Q: What does HSE06 ΔSCF on r2SCAN geometries give for an O atom (neighbours Ga at 1.80 Å (which has 3 O), Zn at 2.20 Å (5 O), In at 2.22 Å (5 O), In at 2.40 Å (6 O); 2.51 Å from the defect) at an O vacancy (charge +2; the missing O was bonded to 2 In, 1 Ga and 1 Zn; nearest metals Ga at 2.2 Å, In at 2.3 Å, In at 2.6 Å, Zn at 3.7 Å and Zn at 3.7 Å) in low-density non-crystalline InGaZnO4 (mass density 5.53 g/cm³) (remark: not checked against measurements; a learned potential made the glass; includes a lasting rearrangement of the glass; without the cell's charged background, about 0.2 eV higher per unit of positive charge)?
A: The O 1s binding energy relative to the average for oxygen in the defect-free film is 0.69 eV.